Simulation summary

SnPb5S3Se3 (space group Cm)
functional: r²SCAN
mean distance from Se to its 6 nearest neighbours: 3.057 Å

Sc5SiSeS3 (space group Cm)
functional: r²SCAN
mean distance from Se to its 6 nearest neighbours: 2.717 Å
mean distance from S to its 6 nearest neighbours: 2.656 Å

Pb2MgGeSe3S (space group Pmm2)
functional: HSE
mean distance from Se to its 6 nearest neighbours: 2.950 Å

Y5AgSe4 (space group C2/m)
functional: r²SCAN
mean distance from Se to its 6 nearest neighbours: 2.907 Å

ZrSe2 (space group C2/m)
functional: GGA-PBEsol
mean distance from Se to its 6 nearest neighbours: 2.876 Å

ordered CdS0.2Te0.4Se0.4 (space group C2/m)
functional: r²SCAN
mean distance from Se to its 6 nearest neighbours: 2.891 Å
mean distance from Te to its 6 nearest neighbours: 2.994 Å

Ca2Pd2TeSeO12 (space group C2)
functional: HSE
mean distance from Se to its 6 nearest neighbours: 1.796 Å
mean distance from Te to its 6 nearest neighbours: 1.921 Å

ordered Sn0.25Ge0.75Se0.125S0.375Te0.5 (space group Pm)
functional: GGA-PBEsol
mean distance from Se to its 6 nearest neighbours: 2.881 Å
mean distance from S to its 6 nearest neighbours: 2.781 Å

ordered BaSe0.4S0.4Te0.2 (space group Cm)
functional: HSE
mean distance from Se to its 6 nearest neighbours: 3.322 Å
mean distance from S to its 6 nearest neighbours: 3.268 Å

SrMg5Se5S (space group Cm)
functional: HSE
mean distance from Se to its 6 nearest neighbours: 2.796 Å
mean distance from S to its 6 nearest neighbours: 2.733 Å

Li4TeSeO8 (space group P2221)
functional: GGA-PBEsol
mean distance from Se to its 6 nearest neighbours: 1.846 Å

ordered ZrSe0.5S0.5 (space group Imma)
functional: r²SCAN
mean distance from Se to its 6 nearest neighbours: 2.792 Å

ordered Sn0.75Ge0.25Te0.625Se0.375 (space group Immm)
functional: r²SCAN
mean distance from Se to its 6 nearest neighbours: 3.048 Å

ordered Sc4Se0.5S2.5 (space group Immm)
functional: r²SCAN
mean distance from Se to its 6 nearest neighbours: 2.682 Å

ordered Pb3Sn2S3Te1.5Se0.5 (space group Cm)
functional: GGA-PBEsol
mean distance from Se to its 6 nearest neighbours: 3.039 Å
mean distance from Te to its 6 nearest neighbours: 3.141 Å

Hf4Te3Se (space group C2)
functional: r²SCAN
mean distance from Se to its 6 nearest neighbours: 2.804 Å
mean distance from Te to its 6 nearest neighbours: 2.862 Å

SrMg5Se6 (space group C2/m)
functional: HSE
mean distance from Se to its 6 nearest neighbours: 2.808 Å

Pb4MgSe3S2 (space group P1)
functional: r²SCAN
mean distance from Se to its 6 nearest neighbours: 3.034 Å

CaMgLa4Se6 (space group P2/m)
functional: r²SCAN
mean distance from Se to its 6 nearest neighbours: 3.000 Å

Pb6Se2SBr6 (space group C2/m)
functional: r2SCAN+rVV10
mean distance from Se to its 6 nearest neighbours: 3.077 Å
mean distance from S to its 6 nearest neighbours: 3.016 Å